Computed values

Crystal & System & Method & Remark & Result \\
\hline
AlN(0001) (initially 0.75 ML NH$_{2}$ + 0.25 ML NH$_{3}$ filling the Al top sites) with 6.0 Cl atoms per nm² in place of NH$_{2}$ & surface unit cell of 1.00 nm² & HSE06//r2SCAN+rVV10 & a rebuilt layer, which a real surface needn't reach; the polar slab has an unscreened field & change in the vacuum level from the unmodified surface, with potentials aligned deep in the slab 2.20 eV \\
1.85 at.% B-substituted Ge (Fd-3m, impurity density 8.1×10²⁰ cm⁻³) & regularly spaced neutral dopants, constrained to the pristine r2SCAN cell, no SO coupling, CBM assigned to the L point & LAK on r2SCAN geometries & not checked against measurements & doped-to-undoped band velocity ratio at the Fermi surface, corrected for supercell band folding 0.99; unfolded-band spectral weight at k$_{F}$ 99 %; B character of the band at the Fermi surface 1.4 %; projection of the pristine host band onto the atom the dopant replaces, at the Fermi surface 1.9 % \\
loss of one Cl atom from adsorbed SiCl$_{3}$ to the Rh(111) surface, leaving SiCl$_{2}$* and Cl* & - & optB88-vdW//rev-vdW-DF2 & not checked against measurements & ΔE$_{r}$ (each adsorbed species calculated separately) -0.64 eV \\
amorphous InGaZnO_x (In/Ga/Zn molar ratio 3/2/1) & O atom (bonded to 1 In, 2 Ga and 1 Zn; 3.74 Å from the defect) at an O vacancy holding two H (charge +2; as one H on metal and a hydroxyl; the missing O was bonded to 2 In and 1 Zn; nearest metals In at 1.9 Å, Zn at 2.3 Å, In at 2.6 Å, Ga at 2.9 Å and Ga at 3.3 Å) & LAK on r2SCAN geometries & such values missed their lab check; a learned potential made the glass & ¹⁷O quadrupolar coupling constant C_Q 3.32 MHz \\
surface formed by adsorbing HCl on bare GaN(10$\bar{1}$0) at an areal density of 6.1 nm⁻² & reaction HCl(g) → HCl(surface, split or whole), surface unit cell of 0.99 nm² & rev-vdW-DF2//r2SCAN+rVV10 & not checked against measurements & mean differential reaction energy over the range from zero to this coverage -2.76 eV; average ΔE of reaction over the coverage range from 4.1 per nm² to the present coverage -2.32 eV \\
magnesium interstitial in hydrogenated SiCN glass, 39 at.% hydrogen & q = 0, ensemble mean over amorphous models, lowest-energy site in each & DFT (r2SCAN) & this method missed its lab check; the glass is a bond-switching model & first-neighbour distance of the Mg atom 1.90 Å \\
a-InGaZnO$_{4}$ (cooling rate 3 K/ps) & Zn atom (bonded to 5 O at 2.03 to 2.18 Å), quenched sample no. 8, free of defects & HSE06 on r2SCAN geometries & such values missed their lab check; a learned potential made the glass & ⁶⁷Zn quadrupolar coupling constant C_Q 22.6 MHz \\
amorphous SiO$_{2}$ with 4.1 OH groups/nm² & N atom (in a molecule with no bond to the surface; bonded to N and C; accepting an H bond from O) of intact adsorbed benzotriazole, adsorbate coverage of 0.69 per nm² & r2SCAN on r2SCAN+rVV10 geometries & one small patch, and a learned potential made the glass; the surface is metastable, as it has a lower form & Q$_{Bader}$ of N (ground state) -0.65 e; q$_{Bader}$(N) with the core hole (hole charge included) -0.75 e; Bader electrons gained by the adsorbate upon core-hole creation (overestimates the charge transfer) 0.12 \\
loss of one O atom from adsorbed CH$_{3}$CO to the Mo(110) surface, leaving CH$_{3}$C* and O* & - & r2SCAN+rVV10//rev-vdW-DF2 & the same calculation in rev-vdW-DF2 missed its lab check & activation energy from the adsorbed reactant 0.24 eV \\
hydrogenated amorphous carbon with 36 atomic percent hydrogen (simulated as C$_{96}$H$_{54}$) & one HF molecule & transition-state theory on rev-vdW-DF2 on r2SCAN+rVV10 geometries & not checked against measurements; the glass is a bond-switching model; uncertain by an order of magnitude or more; a real film may be far more permeable & log₁₀[P/(mol m⁻¹ s⁻¹ Pa⁻¹)] for the dilute gas at 200 °C, 5-cell median -23.3; log₁₀[P/(mol m⁻¹ s⁻¹ Pa⁻¹)] for the dilute gas at 400 °C, 5-cell median -20.7 \\
a 3-atom Cu cluster on monolayer MoS2 & lowest form found, unreacted with the surface & rev-vdW-DF2 & the same calculation in r2SCAN+rVV10 missed its lab check & E$_{b}$/n relative to isolated adatoms (positive = attractive) 0.55 eV; E_(N−1) + E$_{1}$ − E$_{N}$ (adsorbed clusters and isolated adatom) 0.92 eV; energy per metal atom referenced to the bulk phase of the metal 1.64 eV; cluster binding energy per atom with respect to atoms in vacuum (> 0 if bound) 1.95 eV \\
polar orthorhombic (Pca21) ZrO2 with Gd on 6.25% of the cation sites and compensating vacancies on 1.56% of the O sites & (111) film at -1% biaxial strain, one quasi-random Zr30Gd2O63 cell, uniform polarization reversal with oxygen crossing the cation planes, through Pbcm & r2SCAN+rVV10 & this method missed its lab check; real films switch at far lower fields & E$_{c}$,int from the path's maximum slope, forward direction 15.2 MV/cm; intrinsic E$_{c}$ from the steepest slope of the path (backward) 13.3 MV/cm \\
two-atom system of uncharged Lu and Os in free space & lowest-energy electronic solution found, interaction potential in units of the bare nucleus–nucleus Coulomb energy & scalar-relativistic r2SCAN & not checked against measurements & screening function at an interatomic distance of 1 Å 0.00333 \\
HfI2 adsorbed on Si-terminated HfSi(210) (axes b < c < a) & - & rev-vdW-DF2 & this method missed its lab check & ΔE$_{f}$ (vs. Hf(s), HI(g), H$_{2}$(g)) -4.15 eV \\
dissociative electron attachment to gas-phase Mo(O$_{2}$CH)$_{3}$ yielding rearranged Mo(O$_{2}$CH)$_{2}$⁻ and O$_{2}$CH & - & ωB97M-V//ωB97X-D3(BJ) & not checked against measurements; a ground state's spin is unsure & minimum energy thermochemically required for the reaction at 0 K 3.63 eV \\
hydroxylated monoclinic ZrO2(-111), with 4.5 bridging OH per nm² & reaction O-[C4H12NSi]* + HfCl4 → O-HfCl3* + [C4H12NSi]Cl* at a full inhibitor layer of bis(dimethylamino)dimethylsilane (bound by SiMe2(NMe2)2 + H* → SiC4H12N* + C2H7N; 2.3 per nm²), less one molecule per cell,, 1.33 nm² cell & rev-vdW-DF2//r2SCAN+rVV10 & not checked against measurements & ΔE$_{TS}$ (vs. separated reactants) -0.38 eV; surface reaction barrier starting from the adsorbed state 2.37 eV; adsorbed-product state energy with respect to the isolated reactants -1.45 eV \\
gas-phase reaction MoF5 → MoF4 + F & - & r2SCAN-D4//PBE0-D3(BJ) & - & bond dissociation enthalpy, ΔH_298 424.3 kJ mol⁻¹ \\
Ga dangling bond (backed by two As and one O) with Si in place of the Ga near the interface of Al2O3 on cation-terminated In0.5Ga0.5As(001) & 0.4 Å from interface 1 into the In$_{0.5}$Ga$_{0.5}$As, whose upper (001) face is cation-terminated and abuts Al$_{2}$O$_{3}$ & DFT (r2SCAN) & one site in one model; the defect moves or rebonds away from this site; the same calculation in HSE06 missed its lab check & (+1/0) charge transition level above the VBM of In$_{0.5}$Ga$_{0.5}$As 0.12 eV \\
gaseous B(OEt) & name: ethoxoboron & ωB97X-D3(BJ) & - & net Hirshfeld charge on the B atom -0.04 e; Hirshfeld group charge q(OEt) 0.04 e \\
R3m-phase InGaZnO$_{4}$ doped on the Ga site at Sb/(Sb + Ga) = 11.1 at.% (1.4×10²¹ Sb atoms/cm³) & host crystal with unmixed Ga and Zn layers at its undoped r2SCAN lattice constants, regularly spaced neutral dopants, without spin-orbit effects & TASK on r2SCAN geometries & not checked against measurements & calculated mean energy of the Sb s level in the gap (above the valence band edge) 1.89 eV; calculated bottom of the Sb s level in the gap (above the valence band edge) 1.51 eV; calculated top of the Sb s level in the gap (above the valence band edge) 1.99 eV; filling of the Sb s level in the gap 100 %; share on Sb of the Sb s level in the gap 32 % \\
gas-phase reaction Al(MeCp)(CH3)2 → Al(CH3)2 + MeCp & - & a collision-limit estimate on ωB97M(2)//PBE0-D3(BJ) with Lindemann falloff & not checked against measurements & log10 of an upper bound on the rate constant in s⁻¹ at 300 °C, in 100 Pa of N$_{2}$ -10.8 \\
conversion of HF and GeH$_{3}$(OH) to H$_{2}$O and GeH$_{3}$F in an aqueous medium & solutes in molecular (undissociated) form, 1 M in pure water, implicit solvation only & ωB97M-V/C-PCM//B3LYP-D4 & checked against only a few measurements & reaction free energy at 25 °C -27.9 kJ mol⁻¹ \\
low-k organosilicate glass (SiCOH) with a 1:1 CH3:Si ratio (Si$_{22}$C$_{22}$O$_{33}$H$_{66}$ supercell) & one He atom, one amorphous cell, at the diffusion path's bottleneck, nearest atom 1.33 Å from its center in the gas-free matrix, minimum penetrant–matrix distance He–H 2.20 Å & r2SCAN+rVV10 & the glass is a bond-switching model & length of the jump through the saddle point 3.9 Å; greatest start-to-end displacement of an atom of the glass matrix in the activated hop 0.7 Å; ΔE‡ for that one hop from the shallower to the deeper site (coarser settings) 0.08 eV; barrier height of that single hop above the lower of its two minima, at coarser numerical settings 0.17 eV \\
single Mo atom on free-standing ML 1T-SnS$_{2}$ with a top-bottom S vacancy pair at the shortest possible separation & - & rev-vdW-DF2 on r2SCAN+rVV10 geometries & the same calculation in r2SCAN+rVV10 missed its lab check; a lower state that displaces an atom of the sheet isn't counted & adsorption energy at the most stable site, relative to the isolated atom (positive = bound) 5.62 eV; energy relative to an adatom on the pristine sheet at its deepest site -0.88 eV \\
an O vacancy in amorphous In-Ga-Zn oxide (In:Ga:Zn = 2:1:1) & 171-atom sample no. 2 & HISS & a learned potential made the glass; not checked against measurements; corrected for the glass's own relaxation & CTL (+2/0) depth from the CBM, most stable site at each charge -0.03 eV \\
clean Ru(0001) surface & reaction Hf(NEtMe)4 → Hf(NEtMe)3* + NEtMe* (Hf(NEtMe)4 = tetrakis(ethylmethylamido)hafnium) at a full inhibitor layer of ethanol (bound by EtOH → C2H5O* + ½ H2; 5.7 per nm²), less one molecule per cell,, 1.57 nm² surface unit cell & optB88-vdW//r2SCAN+rVV10 & not checked against measurements; a product has no bond to the surface, and might desorb; includes a rearrangement of the surface; the inhibitors move aside, over an unknown barrier & adsorbed-product state energy with respect to the isolated reactants -1.37 eV \\
VOCl$_{3}$ + BH$_{3}$ → VH(BH$_{2}$O)Cl$_{3}$ (addition, gas phase) & - & ωB97X-D3(BJ) & - & reaction entropy ΔS$_{r}$ (298 K, 1 bar) -121.0 J/(mol K); zero-point energy difference (products minus reactants) 8.5 kJ mol⁻¹ \\
the reaction Ta(CH3)I4* → TaI4* + CH3* on Al-terminated Al3Ta(110) & - & harmonic transition-state theory on RPBE//rev-vdW-DF2 & - & log10 k$_{f}$(200 °C) in s⁻¹ 8.9; log10 k$_{f}$(300 °C) in s⁻¹ 9.5; log10 k$_{f}$(400 °C) in s⁻¹ 10.0; base-10 logarithm of the per-site reverse rate constant in s⁻¹ at 300 °C and unit coverages -1.0 \\
bare Ir(111) surface & ordered monolayer of the thiol C8H18S (R-SH → RS* + ½ H2, R = octyl), areal density 4.49 nm⁻², 2-molecule supercell & r2SCAN+rVV10 on rev-vdW-DF2 geometries & this kind of calculation missed its lab check; such changes were mostly too negative & work function change upon coating -2.09 eV \\
an NbOI2-type monolayer of NbOBr2 & at +1% biaxial strain, relaxed from a polar start & DFT-PBEsol & not checked against measurements & valence band maximum with respect to the top-surface vacuum level -5.614 eV; energy of the conduction band bottom with the top-side vacuum level set to zero -4.773 eV \\
ionizing electron–SiH$_{2}$(NCO) collision producing SiH$_{2}$ + NCO⁺ + 2e in the gas phase & - & r2SCAN-D4//ωB97X-D3(BJ) & not checked against measurements & minimum energy thermochemically required for the reaction at 0 K 15.99 eV \\
the gas-phase reaction [HfH4]2 → 2 HfH4 & - & ωB97M(2)//PBE0-D3(BJ) & not checked against measurements & ΔH$_{diss}$(298 K) 173.3 kJ mol⁻¹ \\